DFT results

When gaseous Rh(NH2)2F4 is calculated with PBE0-D3(BJ)//ωB97X-D3(BJ) (remark: the doublet is spin-contaminated, so the true gap may be twice this), the doublet–quartet energy difference E(doublet) − E(quartet) is 43.0 kJ/mol.
When gaseous Ru(OH)F4 is calculated with PBE0-D3(BJ)//ωB97X-D3(BJ), the doublet–quartet energy difference E(doublet) − E(quartet) is 27.8 kJ/mol.